DFT results

| Crystal | Space group | Functional | Result |
|---|---|---|---|
| SnBi | #119 | r2SCAN+rVV10 | main component V_zz of the EFG tensor at Bi 15.5 ×10²¹ V/m²; η of the EFG at Bi 0.00; Bi quadrupolar coupling constant C_Q (absolute value) 159 MHz; position of the highest-frequency peak in the bismuth NQR spectrum 26.4 MHz |
| Sr₃Al₂P₄ | #58 | r2SCAN+rVV10 | main component V_zz of the EFG tensor at Al -1.03 ×10²¹ V/m²; η of the EFG at Al 0.59; Al quadrupolar coupling constant C_Q (absolute value) 3.65 MHz; position of the highest-frequency peak in the aluminum NQR spectrum 1.03 MHz |
| gallium oxychloride | #59 | r2SCAN+rVV10 | main component V_zz of the EFG tensor at Ga -5.34 ×10²¹ V/m²; η of the EFG at Ga 0.32; Ga quadrupolar coupling constant C_Q (absolute value) 22.1 MHz; position of the highest-frequency peak in the gallium NQR spectrum 11.2 MHz; main component V_zz of the EFG tensor at O 4.06 ×10²¹ V/m²; η of the EFG at O 0.23 |
| Rb₃SbAt | #12 | r2SCAN+rVV10 | main component V_zz of the EFG tensor at Sb 43.9 ×10²¹ V/m²; η of the EFG at Sb 0.04; Sb quadrupolar coupling constant C_Q (absolute value) 576 MHz; position of the highest-frequency peak in the antimony NQR spectrum 173 MHz; main component V_zz of the EFG tensor at At 6.82 ×10²¹ V/m²; η of the EFG at At 0.84 |
| KGdTe₂O₈ | #63 | r²SCAN | main component V_zz of the EFG tensor at K -2.86 ×10²¹ V/m²; η of the EFG at K 0.48; K quadrupolar coupling constant C_Q (absolute value) 4.16 MHz; position of the highest-frequency peak in the potassium NQR spectrum 2.16 MHz; main component V_zz of the EFG tensor at Gd -5.29 ×10²¹ V/m²; η of the EFG at Gd 0.50 |
| Pd2PtAgAu4 | P4/mmm | r²SCAN | main component V_zz of the EFG tensor at Ag 0.57 ×10²¹ V/m²; η of the EFG at Ag 0.00 |
| RuIr₆Ga | #123 | r²SCAN | main component V_zz of the EFG tensor at Ru -1.36 ×10²¹ V/m²; η of the EFG at Ru 0.00; Ru quadrupolar coupling constant C_Q (absolute value) 15.1 MHz; position of the highest-frequency peak in the ruthenium NQR spectrum 4.54 MHz; main component V_zz of the EFG tensor at Ga 0.25 ×10²¹ V/m²; η of the EFG at Ga 0.00 |
| SrUBr₆ | #15 | r2SCAN+rVV10 | main component V_zz of the EFG tensor at Sr 2.50 ×10²¹ V/m²; η of the EFG at Sr 0.43; Sr quadrupolar coupling constant C_Q (absolute value) 18.5 MHz; position of the highest-frequency peak in the strontium NQR spectrum 3.03 MHz |
| KGdMo2O8 | P-1 | r²SCAN | main component V_zz of the EFG tensor at K 1.38 ×10²¹ V/m²; η of the EFG at K 0.38; K quadrupolar coupling constant C_Q (absolute value) 2.01 MHz; position of the highest-frequency peak in the potassium NQR spectrum 1.03 MHz; main component V_zz of the EFG tensor at Gd -5.53 ×10²¹ V/m²; η of the EFG at Gd 0.62 |
| Rb(NH3)2Br | C2/c | r2SCAN+rVV10 | main component V_zz of the EFG tensor at Rb 1.97 ×10²¹ V/m²; η of the EFG at Rb 0.82; Rb quadrupolar coupling constant C_Q (absolute value) 6.34 MHz; position of the highest-frequency peak in the rubidium NQR spectrum 3.51 MHz; main component V_zz of the EFG tensor at N -7.38 ×10²¹ V/m²; η of the EFG at N 0.06 |
| Rb₂Mg₂S₃ | #12 | r2SCAN+rVV10 | main component V_zz of the EFG tensor at Rb 6.14 ×10²¹ V/m²; η of the EFG at Rb 0.57; Rb quadrupolar coupling constant C_Q (absolute value) 19.8 MHz; position of the highest-frequency peak in the rubidium NQR spectrum 10.4 MHz; main component V_zz of the EFG tensor at Mg -0.94 ×10²¹ V/m²; η of the EFG at Mg 0.89 |
| C16H34Cu2N8O2PtS4 | P-1 | r2SCAN+rVV10 | main component V_zz of the EFG tensor at Cu -8.42 ×10²¹ V/m²; η of the EFG at Cu 0.18; Cu quadrupolar coupling constant C_Q (absolute value) 44.8 MHz; position of the highest-frequency peak in the copper NQR spectrum 22.5 MHz; main component V_zz of the EFG tensor at O 9.87 ×10²¹ V/m²; η of the EFG at O 0.72 |
| Li₂SrPbCl₆ | #146 | r2SCAN+rVV10 | main component V_zz of the EFG tensor at Sr 3.32 ×10²¹ V/m²; η of the EFG at Sr 0.00; Sr quadrupolar coupling constant C_Q (absolute value) 24.5 MHz; position of the highest-frequency peak in the strontium NQR spectrum 4.08 MHz; main component V_zz of the EFG tensor at Pb 4.45 ×10²¹ V/m²; η of the EFG at Pb 0.00 |
| NaLaSeS | R3m | r2SCAN+rVV10 | main component V_zz of the EFG tensor at Na 0.061 ×10²¹ V/m²; η of the EFG at Na 0.00; Na quadrupolar coupling constant C_Q (absolute value) 0.154 MHz; position of the highest-frequency peak in the sodium NQR spectrum 0.077 MHz; main component V_zz of the EFG tensor at La 4.34 ×10²¹ V/m²; η of the EFG at La 0.00 |
| SrSeF₆ | #166 | r²SCAN | main component V_zz of the EFG tensor at Sr 2.76 ×10²¹ V/m²; η of the EFG at Sr 0.00; Sr quadrupolar coupling constant C_Q (absolute value) 20.4 MHz; position of the highest-frequency peak in the strontium NQR spectrum 3.40 MHz; main component V_zz of the EFG tensor at Se 0.34 ×10²¹ V/m²; η of the EFG at Se 0.01 |
| NaTl₂WF₆ | #12 | r2SCAN+U | main component V_zz of the EFG tensor at W -0.64 ×10²¹ V/m²; η of the EFG at W 0.99 |
| PrRu2P2 | I4/mmm | r²SCAN | main component V_zz of the EFG tensor at Ru 2.98 ×10²¹ V/m²; η of the EFG at Ru 0.00; Ru quadrupolar coupling constant C_Q (absolute value) 33.2 MHz; position of the highest-frequency peak in the ruthenium NQR spectrum 9.96 MHz; main component V_zz of the EFG tensor at P 1.51 ×10²¹ V/m²; η of the EFG at P 0.00 |
| NaFe₂I₂Br₆ | #2 | r2SCAN+U+rVV10 | main component V_zz of the EFG tensor at Na 0.152 ×10²¹ V/m²; η of the EFG at Na 0.99; Na quadrupolar coupling constant C_Q (absolute value) 0.383 MHz; position of the highest-frequency peak in the sodium NQR spectrum 0.220 MHz; main component V_zz of the EFG tensor at Fe 3.62 ×10²¹ V/m²; η of the EFG at Fe 0.13 |
| C₁₃H₂₀ClGaN₂O₂ | #2 | r2SCAN+rVV10 | main component V_zz of the EFG tensor at Ga 5.24 ×10²¹ V/m²; η of the EFG at Ga 0.53; Ga quadrupolar coupling constant C_Q (absolute value) 21.6 MHz; position of the highest-frequency peak in the gallium NQR spectrum 11.3 MHz; main component V_zz of the EFG tensor at Cl 14.3 ×10²¹ V/m²; η of the EFG at Cl 0.18 |
| Cs₂RhBr₆ | #225 | r2SCAN+rVV10 | main component V_zz of the EFG tensor at Br 43.5 ×10²¹ V/m²; η of the EFG at Br 0.21; Br quadrupolar coupling constant C_Q (absolute value) 324 MHz; position of the highest-frequency peak in the bromine NQR spectrum 163 MHz |
| Sc₈C₃P₂ | #12 | r²SCAN | main component V_zz of the EFG tensor at P -2.60 ×10²¹ V/m²; η of the EFG at P 0.23 |
| SrSbF | #11 | r2SCAN+rVV10 | main component V_zz of the EFG tensor at Sr 0.79 ×10²¹ V/m²; η of the EFG at Sr 0.65; Sr quadrupolar coupling constant C_Q (absolute value) 5.85 MHz; position of the highest-frequency peak in the strontium NQR spectrum 0.941 MHz; main component V_zz of the EFG tensor at Sb -46.6 ×10²¹ V/m²; η of the EFG at Sb 0.10 |
| SrCdAsH | #186 | r²SCAN | main component V_zz of the EFG tensor at As -8.83 ×10²¹ V/m²; η of the EFG at As 0.00; As quadrupolar coupling constant C_Q (absolute value) 66.4 MHz; position of the highest-frequency peak in the arsenic NQR spectrum 33.2 MHz; main component V_zz of the EFG tensor at H 0.32 ×10²¹ V/m²; η of the EFG at H 0.00 |
| BaSrCa2Ag4 | R-3m | r²SCAN | main component V_zz of the EFG tensor at Ba 1.01 ×10²¹ V/m²; η of the EFG at Ba 0.00; Ba quadrupolar coupling constant C_Q (absolute value) 5.77 MHz; position of the highest-frequency peak in the barium NQR spectrum 2.89 MHz; main component V_zz of the EFG tensor at Sr -0.54 ×10²¹ V/m²; η of the EFG at Sr 0.00 |